Within vdW-DF-C09, an yttrium dopant on a tantalum site (Y_Ta) (site 2 of 2) in monoclinic TaSe₃ (P2₁/m, No. 11) (site fraction 1/8) is found to have a D(E) averaged from about 0.4 eV below to about 0.4 eV above E_F of 0.196 states/eV per atom.
orthorhombic In₂Ti₇ScC₄P₂ (Aem2, No. 39) (dopants far apart) was studied in r2SCAN-L, where its D(E) averaged from about 0.4 eV below to about 0.4 eV above E_F equals 0.505 states/eV per atom.
Ti6Al7 (R-3m) was studied in DFT (PBEsol), where its D(E) averaged from about 0.4 eV below to about 0.4 eV above E_F equals 0.651 states/eV per atom.
Within DFT (PBEsol), tetragonal In₆Rh₄La (I4̄2m, No. 121) is found to have a D(E) averaged from about 0.4 eV below to about 0.4 eV above E_F of 0.573 states/eV per atom, a Hill shear modulus of 33.14 GPa, a polycrystalline Young's modulus (Hill) of 90.19 GPa, a single-crystal elastic constant C11 of 157.5 GPa, a single-crystal elastic constant C12 of 81.39 GPa and a single-crystal elastic constant C13 of 78.41 GPa.
F substituting for O in La2BiO2 (I4/mmm) (1 in 10) was studied in DFT (r2SCAN), where its D(E) averaged from about 0.4 eV below to about 0.4 eV above E_F equals 0.172 states/eV per atom.
Within DFT (r2SCAN), a neutral palladium vacancy (V_Pd) in hexagonal SnPdU (P6₃/mmc, No. 194) (36-site supercell) is found to have a D(E) averaged from about 0.4 eV below to about 0.4 eV above E_F of 0.808 states/eV per atom, a spin polarisation near the Fermi level of 50.73 %, a cell spin magnetic moment of 37.01 μ_B and a maximum local spin moment of 2.534 μ_B.
Within DFT (r2SCAN), a neutral zinc-on-lanthanum antisite defect (Zn_La) in tetragonal Al₂Zn₂La (I4/mmm, No. 139) (25-site supercell) is found to have a D(E) averaged from about 0.4 eV below to about 0.4 eV above E_F of 0.317 states/eV per atom.
Within DFT (PBEsol), monoclinic Bi₂Rh₃Se₂ (C2/m, No. 12) is found to have a D(E) averaged from about 0.4 eV below to about 0.4 eV above E_F of 0.503 states/eV per atom.
monoclinic ordered YHf₀.₅Zr₀.₅N₂ (P2/m, No. 10) was studied in DFT (r2SCAN), where its D(E) averaged from about 0.4 eV below to about 0.4 eV above E_F equals 0.223 states/eV per atom.
Within BLYP, AgCu4 (P4/nmm) is found to have a D(E) averaged from about 0.4 eV below to about 0.4 eV above E_F of 0.285 states/eV per atom.
Within DFT (r2SCAN), a neutral Ba vacancy in Ba4ScBi3O12 (Im-3m) (40-atom cell) (remark: doubtful: the cell's symmetry or starting geometry may have kept it from a lower structure) is found to have a D(E) averaged from about 0.4 eV below to about 0.4 eV above E_F of 0.129 states/eV per atom.
A neutral yttrium-on-lanthanum antisite defect (Y_La) in tetragonal Y₂La₂O (P4/mmm, No. 123) (30-site supercell) was studied in DFT (PBEsol), where its D(E) averaged from about 0.4 eV below to about 0.4 eV above E_F equals 1.006 states/eV per atom.
Within DFT (PBEsol), tetragonal ordered ScHf₀.₅Zr₀.₅IrCo (P4̄m2, No. 115) is found to have a D(E) averaged from about 0.4 eV below to about 0.4 eV above E_F of 0.757 states/eV per atom and a mixing energy relative to ScHfIrCo and ScZrIrCo in the F4̄3m structure of 0.077 meV per atom.
A neutral Nb vacancy in ZrNbSb (Pnma) (24-atom cell) was studied in r2SCAN+D3(BJ)-ATM+SOC, where its D(E) averaged from about 0.4 eV below to about 0.4 eV above E_F equals 0.470 states/eV per atom.
Within DFT (r2SCAN), Ir3Co (Pmmm) is found to have a D(E) averaged from about 0.4 eV below to about 0.4 eV above E_F of 0.964 states/eV per atom, a spin polarisation near the Fermi level of -10.38 % and a maximum local spin moment of 1.858 μ_B.
A neutral copper-on-scandium antisite defect (Cu_Sc) (next to 2 Cu) in monoclinic Cu₂Sc₅ (C2/c, No. 15) (28-site supercell) was studied in DFT (PBEsol) (remark: doubtful: it relaxed to a cell whose proportions differ from the given one's by over 8%), where its D(E) averaged from about 0.4 eV below to about 0.4 eV above E_F equals 1.028 states/eV per atom.
Within DFT (PBEsol), Ta5TiC5Si (Cm) is found to have a D(E) averaged from about 0.4 eV below to about 0.4 eV above E_F of 0.327 states/eV per atom.
tetragonal Nb₃B₂ (P4/mbm, No. 127) was studied in BLYP, where its D(E) averaged from about 0.4 eV below to about 0.4 eV above E_F equals 0.324 states/eV per atom.
hexagonal Mn₂Ge (P6₃/mmc, No. 194) was studied in TM, where its D(E) averaged from about 0.4 eV below to about 0.4 eV above E_F equals 0.793 states/eV per atom, its spin polarisation near the Fermi level equals -12.43 % and its maximum local spin moment equals 2.516 μ_B.
Within SCAN, a lithium dopant on a germanium site (Li_Ge) in hexagonal Y₅Ge₃ (P6₃/mcm, No. 193) (8.33% Li-doped) is found to have a D(E) averaged from about 0.4 eV below to about 0.4 eV above E_F of 0.655 states/eV per atom.
Within DFT (r2SCAN), monoclinic Nb₂MgC (Cm, No. 8) (remark: doubtful: the average over energy may be far from the value at the Fermi level itself, and can even change the other way) is found to have a D(E) averaged from about 0.4 eV below to about 0.4 eV above E_F of 0.551 states/eV per atom.
Within DFT (PBEsol), a neutral cobalt-on-iron antisite defect (Co_Fe) in tetragonal CoFeTi₂Sb₂ (P4̄m2, No. 115) (24-site supercell) is found to have a D(E) averaged from about 0.4 eV below to about 0.4 eV above E_F of 0.948 states/eV per atom, a spin polarisation near the Fermi level of -20.36 %, a cell spin magnetic moment of 2.407 μ_B and a maximum local spin moment of 0.797 μ_B.
A zirconium dopant on a hafnium site (Zr_Hf) in hexagonal InHf₂N (P6₃/mmc, No. 194) (site fraction 1/16) was studied in vdW-DF2, where its D(E) averaged from about 0.4 eV below to about 0.4 eV above E_F equals 0.362 states/eV per atom.
Within DFT-LDA, orthorhombic TiSiGe (Fdd2, No. 43) is found to have a D(E) averaged from about 0.4 eV below to about 0.4 eV above E_F of 0.381 states/eV per atom.
Within DFT (r2SCAN), orthorhombic FeNbP (Pnma, No. 62) is found to have a D(E) averaged from about 0.4 eV below to about 0.4 eV above E_F of 0.423 states/eV per atom, a Hill shear modulus of 150.9 GPa, a polycrystalline Young's modulus (Hill) of 380.5 GPa, a Poisson's ratio (Voigt–Reuss–Hill average) of 0.261, an isotropic aggregate V_P of 7.677 km/s and a speed of sound (shear waves, polycrystal) of 4.367 km/s.
monoclinic ScGe₂ (C2/c, No. 15) was studied in hybrid DFT (HSE06), where its D(E) averaged from about 0.4 eV below to about 0.4 eV above E_F equals 0.321 states/eV per atom.
Within DFT (r2SCAN), a neutral gallium vacancy (V_Ga) in tetragonal GaZr₄Sb (P4/mcc, No. 124) (24-site supercell) is found to have a D(E) averaged from about 0.4 eV below to about 0.4 eV above E_F of 0.638 states/eV per atom.
Within HISS, hexagonal Co₃Ir₃MoW (P6̄m2, No. 187) is found to have a D(E) averaged from about 0.4 eV below to about 0.4 eV above E_F of 0.262 states/eV per atom, a spin polarisation near the Fermi level of 26.34 % and a maximum local spin moment of 2.032 μ_B.
Within DFT (PBEsol), a germanium dopant on a silicon site (Ge_Si) in rhombohedral Pd₃Mg₂Si (R3̄m, No. 166) (site fraction 1/4) is found to have a D(E) averaged from about 0.4 eV below to about 0.4 eV above E_F of 0.262 states/eV per atom.
A neutral bismuth-on-magnesium antisite defect (Bi_Mg) (site 5 of 5) in tetragonal BiIn₃Mg₁₂ (P4/mmm, No. 123) (32-site supercell) was studied in DFT-LDA (remark: doubtful), where its D(E) averaged from about 0.4 eV below to about 0.4 eV above E_F equals 0.367 states/eV per atom.
hexagonal Ni₆MnSb (P6̄m2, No. 187) was studied in N12 (remark: not the ground state), where its D(E) averaged from about 0.4 eV below to about 0.4 eV above E_F equals 1.082 states/eV per atom, its spin polarisation near the Fermi level equals 4.40 % and its maximum local spin moment equals 3.315 μ_B.
Within DFT (PBEsol), trigonal Nb₅Ta₄ (P3̄m1, No. 164) is found to have a D(E) averaged from about 0.4 eV below to about 0.4 eV above E_F of 1.354 states/eV per atom.